DFT results

thermal ALD Ir on Ir(111) (metal precursor Ir(MeCp)(COD), reactant gas N$_{2}$H$_{4}$), doses: 10 Pa for 2 s then 100 Pa for 10 s, with 5 s purges, cod: 1,5-cyclooctadiene
functional: a mean-field microkinetic model on optB88-vdW//rev-vdW-DF2 (worse than guessing on published processes)
remark: this model missed its lab check; the model has no sink for the precursor's carbon, so any that stays limits growth; no growth of Ir, with solid C favoured; that may be false, as this functional puts deposition too far uphill
net Ir growth per cycle (100 °C): 0.00 atoms/nm²
net Ir growth per cycle (200 °C): 0.00 atoms/nm²
net Ir growth per cycle (300 °C): 0.00 atoms/nm²